Simulation summary

Formula  Case  Functional  Remark  O 1s binding energy shift with respect to the corresponding site in the pristine bulk [eV]  ΔEB(O 1s) relative to the perfect-crystal O site average [eV]  Initial-state term of ΔEB(O 1s) (defective minus perfect crystal, same site) [eV]  Final-state relaxation contribution to the O 1s BE shift from the perfect-lattice value at the same site [eV]
baddeleyite (ZrO₂)  Mg_Zr–Mg_Zr center, charge -2, atom: O with 1 O at 1.49 Å, 1 Mg at 2.04 Å and 1 Zr at 2.23 Å, 2.0 Å from the defect  r2SCAN ΔSCF  such values missed their lab check  1.87  1.64  1.55  0.32